DFT results

Mg2Cr8Ir4Pd9Ag (P4/mmm), (001) face by r2SCAN -> adsorption energy of whole CO2 in r2SCAN -0.18 eV
Cu4WO5 (I4) by r2SCAN+U+rVV10 -> energy of formation -1.15 eV/atom
Cu4As7TeO24 (C2) by r2SCAN (remark: the magnetic order is undecided) -> largest atomic moment 0.61 μB
Ge3As2Te6 (P63mc) by HSE06 -> calculated least direct gap 0.56 eV
TcCu48Ge7 (Pmm2) by r2SCAN -> net moment 0.00 μB/atom
GeAs (P63/mmc) by r2SCAN -> net moment 0.00 μB/atom
In2GaAlAs4 (R3m), (11-20) face by r2SCAN+rVV10 -> ionization energy 5.25 eV
HfAl2Ge (I4/mmm), (001) surface by r2SCAN -> surface energy 1.28 J/m2
Hf2NiAl3 (R-3m) by r2SCAN -> spin polarisation of the current, negative for the minority spin 0.00 %, lowest plasma frequency of any direction 1.77 eV, highest plasma frequency of any direction 2.56 eV, resistivity times mean free path 32.6 10⁻¹⁶ Ω m², resistivity times mean free path, along the best axis 27.7 10⁻¹⁶ Ω m², resistivity times mean free path, along the worst axis 50.4 10⁻¹⁶ Ω m²
Nd2MgCu2 (P4/mbm) by r2SCAN (remark: 4f moments left out) -> net moment 0.00 μB/atom
Cs6Ag3Ta2SbTe8Se4 (Fddd) by r2SCAN+rVV10 -> volume 38.2 Å³/atom
Cu2CdGeTeSe3 (Cm), (100) face by r2SCAN+rVV10 (remark: may be polar) -> surface energy 0.57 J/m2
LiBe2BS4 (Pmn21) by HSE06 -> net moment 0.00 μB/atom
Y4Al3Cr3F30 (R-3) by HSE06 -> calculated band gap 5.50 eV
Ba2PbTeO6 (C2/m) by r2SCAN+rVV10 -> shear modulus 28 GPa, Young's modulus 77 GPa
ZnGa2SiAs4 (P-42m) by r2SCAN -> calculated least direct gap 0.82 eV